formula; space group; system; theory; remark; result; expt.
Co4HfZrSi4; C2/m; +1.5% biaxial strain in the (100) plane, other dimensions held; GGA-PBE; -; "mean distance to the nearest neighbour 2.389 Å; shortest distance from Zr to its first shell of neighbours 2.928 Å; longest distance from Zr to its first shell of neighbours 3.072 Å"; -
CuInSnO4 (copper indium tin oxide); Pmc2_1; -; GGA-PBE; -; density of states within about 0.4 eV of the Fermi level 0.192 states/eV per atom; -
intermetallic Fe5Co2; Fmmm; under biaxial strain of +1.2% in the (001) plane; GGA-PBE; -; "density of states within about 0.2 eV of the Fermi level 0.813 states/eV per atom; spin polarisation near the Fermi level -19.63 %; largest spin moment on one atom 2.666 μB; energy relative to the unstrained cell 3.166 meV/atom; mean in-plane stress, positive in tension 3.719 GPa"; -
BaCa2Ti3O9 (barium calcium titanium oxide); Cmmm; -; GGA-PBEsol; -; volume 11.8 Å³ per atom; -
Sr2ZrSnO6 (strontium zirconium tin oxide); Fm-3m; -; HSE06@PBE; -; calculated band gap 5.96 eV; -
ScNbB4 (scandium niobium boride); Pmmm; -; MACE-MPA-0 (machine-learned potential); -; lowest optical phonon at the zone centre (negative if imaginary) 207.8 cm⁻¹; -
ZrTi5N6 (zirconium titanium nitride); C2/m; under biaxial strain of +1% in the (001) plane; GGA-PBEsol; -; density of states within about 0.4 eV of the Fermi level 0.429 states/eV per atom; -
Ta2TiC3 (tantalum titanium carbide); Immm; under biaxial strain of -1.5% in the (010) plane; SevenNet-0 (machine-learned potential); -; volume 10.7 Å³ per atom; -
ordered Ta0.25Nb0.75N; Pmm2; -; PET-OMat-S (machine-learned potential); -; bulk modulus 324 GPa; -
intermetallic RhNi2AgAl4; P4/mmm; -; PET-OMat-S (machine-learned potential); -; lowest optical phonon at the zone centre (negative if imaginary) 92.40 cm⁻¹; -
Pb2TiSnO6 (lead titanium tin oxide); Pmm2; under biaxial strain of +0.75% in the (100) plane; revPBE; doubtful; hole mass (harmonic mean over directions) 0.658 m_e; -
CrMoC (chromium molybdenum carbide); I-4m2; in the WMoC lattice; GGA-PBEsol; -; density of states within about 0.2 eV of the Fermi level 0.852 states/eV per atom; -
Pb3HgTaP4 (lead mercury tantalum phosphide); P-43m; at p = 8 GPa; r²SCAN; -; volume 25.7 Å³ per atom; -
MgEu; Pm-3m; -1% uniaxial strain along [001]; PET-OMat-S (machine-learned potential); -; volume 31.9 Å³ per atom; -
intermetallic MgZn2; C2/c; -; r²SCAN; -; formation energy -0.03 eV per atom; MgZn2 (MgZn2 type (C14), P63/mmc): formation enthalpy -32.7 kJ/mol (298 K)
HfZr2VO8 (hafnium zirconium vanadium oxide); I-42m; -; optB88-vdW; doubtful: it includes the strain energy of another functional's geometry; formation energy -3.49 eV per atom; -